DFT results

We ran r2SCAN on Heusler Co2MnGa in #225 (biaxial ε_∥ = +2%, (111) plane) and found that its softest optical mode frequency at q = 0 (negative if unstable) is 199.1 1/cm.
We ran r2SCAN on Sn2Ge2SSe3 in #160 (+1.5% axial strain in the [11-20] direction) and found that its softest optical mode frequency at q = 0 (negative if unstable) is 37.06 1/cm.
When NiMoO3 in #148 (under biaxial strain of +2% in the (0001) plane, other dimensions fixed) is calculated with r2SCAN, the softest optical mode frequency at q = 0 (negative if unstable) is -280.9 1/cm.
We ran PBEsol on In4As3Sb in R3m (-1% biaxial strain in the (0001) plane) and found that its softest optical mode frequency at q = 0 (negative if unstable) is 28.79 1/cm.
We ran r2SCAN+D3(BJ)-ATM on Ca2ZnO2Br2 in C2/m and found that its softest optical mode frequency at q = 0 (negative if unstable) is 65.74 1/cm, its ε_∞ (isotropic average) is 3.713 and its orientationally averaged refractive index in the long-wavelength limit is 1.927.
When CdHgS2 in I-42d (+1.5% biaxial strain in the (100) plane) is calculated with optB88-vdW, the softest optical mode frequency at q = 0 (negative if unstable) is 23.01 1/cm.
We ran optPBE-vdW on ZrW2S5Se in #8 (biaxial ε_∥ = +2.25%, (001) plane) and found that its softest optical mode frequency at q = 0 (negative if unstable) is 53.39 1/cm.
We ran MACE-MPA-0 (machine-learned potential) on L12 Pd3Sn in Pm-3m (+1% biaxial strain in the (110) plane) and found that its softest optical mode frequency at q = 0 (negative if unstable) is 96.98 1/cm.
We ran r2SCAN on ScCuSe2 in #113 and found that its softest optical mode frequency at q = 0 (negative if unstable) is 74.11 1/cm.
We ran HSE06 on TaNbMn in #74 (remark: doubtful) and found that its softest optical mode frequency at q = 0 (negative if unstable) is 116.2 1/cm.
When MoNi2 in C2/c is calculated with PBEsol, the softest optical mode frequency at q = 0 (negative if unstable) is 108.0 1/cm, the electron-phonon coupling constant λ is 0.354 and the conduction-electron mean free path at 300 K is 4.621 nm.
When chalcopyrite CuInSe2 in #122 is calculated with r2SCAN, the softest optical mode frequency at q = 0 (negative if unstable) is 57.93 1/cm.
When LaNiSn in #194 is calculated with HSE06, the softest optical mode frequency at q = 0 (negative if unstable) is 44.48 1/cm.
We ran r2SCAN on tetragonal SrHfO3 (biaxial ε_∥ = +0.75%, (110) plane) and found that its softest optical mode frequency at q = 0 (negative if unstable) is -70.24 1/cm, its ε_∞ (isotropic average) is 4.082 and its orientationally averaged refractive index in the long-wavelength limit is 2.021.
When Co2RhNi3Mg6 in Immm (-2% biaxial strain in the (001) plane) is calculated with r2SCAN, the softest optical mode frequency at q = 0 (negative if unstable) is 88.14 1/cm.
We ran r2SCAN on BAl4AsSb4 in #160 and found that its softest optical mode frequency at q = 0 (negative if unstable) is 40.11 1/cm.
We ran PET-MAD-S 1.6 (machine-learned potential) on LiCu3TiTe4 in P-43m (+4.5% biaxial strain in the (111) plane, other dimensions held) and found that its softest optical mode frequency at q = 0 (negative if unstable) is 58.88 1/cm.
When Pd2PtAu in #123 (in the unit cell of Pd2CoAu) is calculated with HSE06, the softest optical mode frequency at q = 0 (negative if unstable) is 86.74 1/cm.
When LaFeIrSi2 in #119 is calculated with MACE-MPA-0 (machine-learned potential), the softest optical mode frequency at q = 0 (negative if unstable) is 109.5 1/cm.
We ran PET-MAD-S 1.6 (machine-learned potential) on ZnInAlTe4 in #82 and found that its softest optical mode frequency at q = 0 (negative if unstable) is 59.08 1/cm, its average κ_L at 300 K is 5.029 W m-1 K-1, its 300 K lattice thermal conductivity (LTC) transverse to the c axis is 4.635 W m-1 K-1, its κ_L along the c axis at 300 K is 5.818 W m-1 K-1 and its orientation-averaged phonon thermal conductivity at 300 K for isotopically pure material is 5.123 W m-1 K-1.
When BiCrO3 in #161 is calculated with r2SCAN, the softest optical mode frequency at q = 0 (negative if unstable) is 77.93 1/cm.
We ran PET-MAD-S 1.6+D3(BJ) (machine-learned potential) on PSF3 in #31 (at a pressure of 1 GPa) and found that its softest optical mode frequency at q = 0 (negative if unstable) is 53.38 1/cm.
We ran r2SCAN on Cd4MgS4Se in #160 (biaxial ε_∥ = +2.4%, (11-20) plane) and found that its softest optical mode frequency at q = 0 (negative if unstable) is 29.24 1/cm.
We ran LDA on Be4SeTe3 in P-4m2 and found that its softest optical mode frequency at q = 0 (negative if unstable) is 77.58 1/cm.
When Rh3Ir in #221 is calculated with optB86b-vdW, the softest optical mode frequency at q = 0 (negative if unstable) is 157.7 1/cm.
When InHBrI in #160 (in the unit cell of YHBrI) is calculated with HSE06+D3(BJ), the softest optical mode frequency at q = 0 (negative if unstable) is -86.01 1/cm.
We ran rVV10 on LiMn3S4F2 in #164 (-1% axial strain in the [11-20] direction) and found that its softest optical mode frequency at q = 0 (negative if unstable) is 29.22 1/cm.
When Ta5Rh in #123 (biaxial ε_∥ = +2%, (001) plane) is calculated with PET-OMat-S (machine-learned potential), the softest optical mode frequency at q = 0 (negative if unstable) is 61.22 1/cm.
When purple gold (AuAl2) (biaxial ε_∥ = -0.5%, (111) plane) is calculated with PBEsol, the softest optical mode frequency at q = 0 (negative if unstable) is 231.5 1/cm.
When Sr3CoO6 in #12 (in the unit cell of Ba3CoO6) is calculated with PBEsol, the softest optical mode frequency at q = 0 (negative if unstable) is 65.11 1/cm.
We ran LDA on TiAu2Ga in #225 and found that its softest optical mode frequency at q = 0 (negative if unstable) is 91.18 1/cm.
We ran PBEsol on In4AlP2Sb3 in #160 and found that its softest optical mode frequency at q = 0 (negative if unstable) is 26.86 1/cm.